DFT results

boundary diffusion of Nb in hcp Ru along the (10-11)[1-210] symmetric tilt boundary | PBEsol (remark: the same calculation in r2SCAN missed its lab check) | segregation energy from the Ru lattice interior, most stable bulk site as reference (negative = stable segregation) -0.43 eV